Simulation summary

When rhombohedral SnAl<sub>3</sub>Pd<sub>4</sub> (space group R3) is calculated with DFT-PBE, the ΔH<sub>f</sub> is -0.76 eV/atom.

When trigonal TlKCl<sub>2</sub> (space group P-3m1) is calculated with DFT-PBEsol, the ΔH<sub>f</sub> is -1.45 eV/atom.

We ran DFT-PBEsol on trigonal ordered Sn<sub>0.625</sub>Si<sub>0.375</sub> (space group P3m1) and found that its ΔH<sub>f</sub> is 0.16 eV/atom.

When KScRu2O6 (space group Amm2) is calculated with DFT-PBEsol (remark: doubtful: it includes the strain energy of another functional's geometry), the ΔH<sub>f</sub> is -1.77 eV/atom.